{"formula": "α-cristobalite SiO2(101) with 4.9 single silanols per nm²", "case": "reaction Mg-O-H* + ZnEt2 → Mg-O-ZnEt* + C2H6 (next cycle's ligand exchange; following O-H* + MgCp2 → O-Mg(C5H5)* + CpH and then O-Mg(C5H5)* + H2O → O-Mg(OH)* + CpH; the grafted Mg is bonded to two O and one OH of the surface), 1.63 nm² cell", "xc": "HSE06-D3(BJ)//r2SCAN+rVV10", "remark": "r2SCAN+rVV10 missed its lab check on barriers; other bonds change too; the starting surface has a lower form", "E(TS) − E(adsorbed reactants) [eV]": 0.25, "TS energy relative to isolated reactants [eV]": -0.83, "E(TS) − E(adsorbed products) [eV]": 1.62, "overall Ea (max. rise from any state to a later state, incl. desorption) [eV]": 0.25}
{"formula": "slab of Ge(110) whose top-layer atoms are each capped with one H", "case": "etch step (*Ge)(*GeH)2GeH + HBr(g) → (*GeH)2GeHBr + *GeH (HBr breaking the Ge-Ge back bond), 1.36 nm² cell", "xc": "HSE06-D3(BJ)//r2SCAN+rVV10", "remark": "r2SCAN+rVV10 missed its lab check on barriers", "E(TS) − E(adsorbed reactants) [eV]": 2.02, "TS energy relative to isolated reactants [eV]": 1.80, "ΔE‡_rev [eV]": 2.03, "effective activation energy Ea,eff (greatest rise from any state to any later state) [eV]": 2.02}